Sr2HfO4 (P4_2/ncm, tetragonal) by an optimally tuned hybrid (PBE-based, with a spin-orbit correction) => theoretical Eg^dir − Eg (optimally tuned hybrid) 0.04 eV
NbRuSb half-Heusler by an optimally tuned hybrid (PBE-based, with a spin-orbit correction) => theoretical Eg^dir − Eg (optimally tuned hybrid) 1.04 eV
ZnC2O4N4H6 (Pc, monoclinic) by an optimally tuned hybrid (PBE-based, with a spin-orbit correction) => theoretical Eg^dir − Eg (optimally tuned hybrid) 0.15 eV
Zr2TiO6 (P4_2/mnm, tetragonal) by an optimally tuned hybrid (PBE-based, with a spin-orbit correction) => theoretical Eg^dir − Eg (optimally tuned hybrid) 0.07 eV
Ag2HgGeSeS3 (Pc, monoclinic) by an optimally tuned hybrid (PBE-based, with a spin-orbit correction) => theoretical Eg^dir − Eg (optimally tuned hybrid) 0.00 eV
MgBeTe2 (Pna2_1, orthorhombic) by an optimally tuned hybrid (PBE-based, with a spin-orbit correction) => theoretical Eg^dir − Eg (optimally tuned hybrid) 0.00 eV
AgMg2AlSe4 (I-42m, tetragonal) by an optimally tuned hybrid (PBE-based, with a spin-orbit correction) => theoretical Eg^dir − Eg (optimally tuned hybrid) 0.00 eV
Mg3MoN4 (Pmn2_1, orthorhombic) by an optimally tuned hybrid (PBE-based, with a spin-orbit correction) => theoretical Eg^dir − Eg (optimally tuned hybrid) 0.07 eV